r2SCAN predicts that phosphorus substituted for nickel at the (011) twin boundary in MnP-structured NiSi (Ni-site substitution at the loosest site, GB area per solute 0.66 nm²) (remark: not checked against measurements) has a segregation energy from a substitutional site in bulk NiSi (negative if bound) of -0.09 eV.